CCSD(T)//ωB97X-D3(BJ) run on the gas-phase dissociative ionization e⁻ + Ga(NH2)3 → Ga(NH2)2⁺ + NH2 + 2 e⁻ (remark: not checked against measurements) finished: 0 K thermochemical threshold energy = 10.53 eV
r²SCAN-D4//ωB97X-D3(BJ) run on reaction SiBrI3(g) + e⁻ → SiI3⁻(g) + Br(g) (remark: not checked against measurements) finished: 0 K thermochemical threshold energy = 0.42 eV
CCSD(T)//ωB97X-D3(BJ) run on the gas-phase dissociative ionization e⁻ + MgCl(SMe) → MgCl + SMe⁺ + 2 e⁻ (remark: not checked against measurements) finished: 0 K thermochemical threshold energy = 12.42 eV
ωB97M-V//ωB97X-D3(BJ) run on W(CO)3(NH3)⁻ + CO⁺ ion-pair channel of gas-phase W(CO)4(NH3) under electron impact (remark: not checked against measurements) finished: 0 K thermochemical threshold energy = 15.08 eV
B2GP-PLYP-D3(BJ)//ωB97X-D3(BJ) run on gas-phase dissociative electron attachment e⁻ + PhCOOH → Ph⁻ + HOCO, parent molecule: benzoic acid (remark: not checked against measurements) finished: 0 K thermochemical threshold energy = 3.56 eV
B2GP-PLYP-D3(BJ)//ωB97X-D3(BJ) run on reaction Ru(O)H2(g) + e⁻ → RuH2⁻(g) + O(g) (remark: not checked against measurements) finished: 0 K thermochemical threshold energy = 4.33 eV
CCSD(T)//ωB97X-D3(BJ) run on the gas-phase dissociative electron attachment e⁻ + Ru(NMe2) → Ru⁻ + NMe2 (remark: not checked against measurements; an atom's spin-orbit lowering may be too small) finished: 0 K thermochemical threshold energy = 1.27 eV
CCSD(T)//ωB97X-D3(BJ) run on gas-phase ion-pair formation e⁻ + AlH(nPr) → Al(nPr)⁺ + H⁻ + e⁻ (remark: not checked against measurements) finished: 0 K thermochemical threshold energy = 8.70 eV
CCSD(T)//ωB97X-D3(BJ) run on polar dissociation of an isolated WO2I2 molecule to WO2I⁺ and I⁻ by electron impact (remark: not checked against measurements; some of this molecule's thresholds have a large triples correction) finished: 0 K thermochemical threshold energy = 9.27 eV
ωB97M-V//ωB97X-D3(BJ) run on the gas-phase dissociative ionization e⁻ + Mo(NtBu)2Cl → Mo(NtBu)Cl⁺ + NtBu + 2 e⁻ (remark: not checked against measurements) finished: 0 K thermochemical threshold energy = 11.63 eV
CCSD(T)//ωB97X-D3(BJ) run on the gas-phase dissociative electron attachment e⁻ + ZrOI2 → ZrI2 + O⁻ (remark: not checked against measurements) finished: 0 K thermochemical threshold energy = 6.36 eV
r²SCAN-D4//ωB97X-D3(BJ) run on gas-phase ion-pair formation e⁻ + tBuCOOH → (CH3)3CCO⁺ + OH⁻ + e⁻, parent molecule: pivalic acid (remark: not checked against measurements) finished: 0 K thermochemical threshold energy = 9.38 eV
PBE0-D3(BJ)//ωB97X-D3(BJ) run on the gas-phase dissociative electron attachment e⁻ + SnMe3(NC4H8) → SnMe2(NC4H8) + CH3⁻, ligand: pyrrolidino (remark: not checked against measurements) finished: 0 K thermochemical threshold energy = 2.79 eV
ωB97M-V//ωB97X-D3(BJ) run on the gas-phase dissociative electron attachment e⁻ + HfCl2(NH2)2 → HfCl2(NH2) + NH2⁻ (remark: not checked against measurements) finished: 0 K thermochemical threshold energy = 3.96 eV
CCSD(T)//ωB97X-D3(BJ) run on the gas-phase dissociative ionization e⁻ + InH2(NHtBu) → InH(NHtBu)⁺ + H + 2 e⁻ (remark: not checked against measurements) finished: 0 K thermochemical threshold energy = 9.28 eV
B2GP-PLYP-D3(BJ)//ωB97X-D3(BJ) run on dissociative electron capture by gaseous P(O)H to give PH + O⁻ (remark: not checked against measurements) finished: 0 K thermochemical threshold energy = 4.36 eV